PBEsol gives tetragonal BaPbSr2Sn4O12 [P4/mmm, no. 123] a ΔEf of -2.1 eV per atom.